DFT results

When Br4 Cl2 Na1 Rb1 Te1 (C2, monoclinic) is calculated with DFT-PBEsol (remark: doubtful), the hole mass (harmonic mean over directions) is 5.976 m_e.